Simulation summary

InBi (P4/nmm) by r2SCAN+D3(BJ) → density of electronic states g(E) within roughly 0.2 eV on either side of the Fermi level 0.221 states/eV per atom, avg. Fermi velocity vF 6.451 10⁵ m/s
Ba2 Nb1 O6 Zr1 (Fm-3m) by r2SCAN+SOC → density of electronic states g(E) within roughly 0.2 eV on either side of the Fermi level 0.221 states/eV per atom